| Crystal | Space group | System | Theory | Remark | Defect formation energy [eV] |
|---|---|---|---|---|---|
| IrPd3 | I4/mmm, No. 139 | neutral O at an interstitial site, 32-atom supercell, Ir-rich conditions | SevenNet-0 (machine-learned potential) | - | 0.74 |
| TaSnPtS6 | - | neutral S vacancy (next to 1 Pt and 2 Sn) in a sheet, 27-atom cell, from the pure elements | r2SCAN meta-GGA | doubtful: it includes the strain energy of another functional's geometry | 0.37 |
| Au3Ag7In2 | P3m1 | neutral Au interstitial, 48-atom cell, from the pure elements | r2SCAN meta-GGA | doubtful: the cell, or its vacuum, may be too small for this result | 1.22 |
| Ta2Fe3Sn | P63/mmc | neutral Sn vacancy, 36-atom cell, from the pure elements | SevenNet-0 (machine-learned potential) | - | 1.31 |